Compound  Space group  Case  Theory  Energy relative to the unstrained structure [meV atom⁻¹]  Average in-plane stress (tensile positive) [GPa]
Ta2O5  Cmmm  +2.4% biaxial strain in the (100) plane  r2SCAN meta-GGA  24.06  11.18